DFT results

HSE06 + Boltzmann transport with a constant relaxation time gives Zr3Al2 (space group P42/mnm) (r2SCAN structure) (remark: the same calculation in r2SCAN missed its lab check on Hall coefficients for a constant mean free path; so anisotropic that a polycrystal's value can lie far from the mean) an ordinary weak-field Hall coefficient at 295 K (negative if electron-like) (field along a) of 0.589 ×10⁻¹⁰ m³/C, an ordinary weak-field Hall coefficient at 295 K (negative if electron-like) (field along c) of 8.62 ×10⁻¹⁰ m³/C and an ordinary weak-field Hall coefficient at 295 K (negative if electron-like) (averaged over directions) of 3.27 ×10⁻¹⁰ m³/C.